Calculated properties

monoclinic ZrO2 (P21/c), S on O's site, in its lowest form at each charge; DD-r2SCAN (remark: not checked against measurements); relaxation volume (charge -1, Fermi level at the valence band top): 5.3 Å³; relaxation volume (charge -1, Fermi level at the conduction band bottom): 5.0 Å³
reaction Ta((CH3)3CN)(N(CH3)2)3* → Ta((CH3)3CN)(CH3NCH2)(N(CH3)2)2* + H* on Si-terminated TaSi2(10-12); r2SCAN+rVV10//rev-vdW-DF2 (remark: this method puts whole depositions too far uphill); reaction energy (each species adsorbed separately): -0.25 eV
single Cl atom inserted into amorphous WSi₂, in one cell, at the most stable site, with nearby atoms W 2.40, W 2.47, Si 2.81 Å away, without zero-point energy; PBEsol on rescaled r2SCAN geometries (remark: not checked against measurements; the glass itself settled at a site, which makes this unsure; a site's energy may be too low, if the glass itself settled; a most stable site has a host atom moved to another place, and a lower one may have been missed; a learned potential made the glass); solution energy at the most stable site (per atom, from Cl2 gas): 0.91 eV
β-silicon nitride, C(N)-Oᵢ, ground-state structure at each charge state q; HSE06 (remark: not checked against measurements); lowest principal value of the elastic dipole (positive if it expands the crystal) (charge +1, Fermi level at the valence band top): 7.8 eV; middle principal value of the elastic dipole (positive if it expands the crystal) (charge +1, Fermi level at the valence band top): 23.1 eV; highest principal value of the elastic dipole (positive if it expands the crystal) (charge +1, Fermi level at the valence band top): 29.6 eV
NO adsorbed on Mo(321); rev-vdW-DF2 (remark: some starts fell apart, so it may be short-lived); shortest bond from adsorbate N to surface Mo: 2.01 Å; shortest bond from adsorbate O to surface Mo: 2.00 Å; N-O bond length within the adsorbate: 1.40 Å
gaseous AlBrI2, name: bromodiiodoaluminium; ωB97M-V//ωB97X-D3(BJ) (remark: not checked against measurements); vertical electron affinity: 0.34 eV; adiabatic electron affinity: 1.62 eV; anion vertical detachment energy: 2.62 eV
electron-induced loss of a singly charged hydrogen cation from gas-phase NH₃ leaving neutral NH₂ and 2 free electrons; PBE0-D3(BJ)//ωB97X-D3(BJ); thermochemical threshold energy at 0 K: 18.05 eV
adsorbate-free Cu(111) surface, ordered monolayer of the sulfonic acid C6H6O3S (R-SO3H → RSO3* + ½ H2, R = phenyl); rev-vdW-DF2 (remark: this kind of calculation missed its lab check); packing density with the lowest energy per molecule (out of 3.64, 4.55 and 5.21): 4.55 molecules/nm²
wurtzite AlN with 33.3% Zn and 16.7% V on the cation sublattice, zero stress, single Al₂₄Zn₁₆V₈N₄₈ SQS, homogeneous polarization switching via the nonpolar h-BN-like phase; r2SCAN (remark: the same calculation in r2SCAN+rVV10 missed its lab check; real films switch at far lower fields); intrinsic coercive field from the path's steepest slope (forward): 21.3 MV/cm; intrinsic coercive field from the path's steepest slope (backward): 21.5 MV/cm
Si(111) with one F on each top Si atom, etch step (*Si)3Si• + HCl(g) → (*Si)3SiCl + H(g) (the dangling bond taking Cl from HCl), A = 1.15 nm² per surface cell; rev-vdW-DF2//r2SCAN+rVV10 (remark: r2SCAN+rVV10 missed its lab check on barriers; semilocal DFT tends to lower or remove radicals' barriers); activation barrier (from the adsorbed state): 0.82 eV; transition-state energy (relative to the separated reactants): 0.57 eV; reverse barrier (from the adsorbed products): 0.11 eV
Al(CH₃)₂Cl/NiAl(110) adsorption system (Al/Ni-terminated, 12.8 Al/nm² preadsorbed), lateral cell area: 0.94 nm²; rev-vdW-DF2 (remark: this method missed its lab check on clean surfaces); adsorption energy (negative if bound): -1.20 eV; change in adsorption energy from the clean surface (positive if weaker): -0.04 eV
monoclinic hafnium oxide, N(O) defect, 3-coordinate O site, mean O–Hf bond length 2.08 Å, spin-only moments 0 μB (charge +1) and 1 μB (charge 0); HISS (remark: one charge is never the lowest (negative U); a lower electronic state was found; one vibration describes it poorly; from an extrapolated curve; such values missed their lab check); Huang Rhys factor (charge 0, from the geometry of charge +1): 120